Simulation summary

HSE06 gives CrMo3 [No. 225] (P = 5 GPa) a mean density of states in a window of roughly ±0.2 eV centred on EF of 0.346 states/eV per atom, a Hill shear modulus of 146.4 GPa, an E_VRH of 378.0 GPa, an elastic stiffness c11 of 570.1 GPa, an elastic stiffness c12 of 166.6 GPa and an elastic stiffness c44 of 117.9 GPa.
MS-PBEl gives Ca3Tl4Al2 [No. 12] a mean density of states in a window of roughly ±0.2 eV centred on EF of 0.409 states/eV per atom.
optB86b-vdW gives V7Cr [No. 139] a mean density of states in a window of roughly ±0.2 eV centred on EF of 1.610 states/eV per atom.
PBEsol predicts that CrRh5 [No. 123] (-1.2% uniaxial deformation along [100]) has a mean density of states in a window of roughly ±0.2 eV centred on EF of 1.123 states/eV per atom, a strain energy per atom of 2.911 meV per atom and a longitudinal stress in uniaxial tension (+) or compression (−) of -5.916 GPa.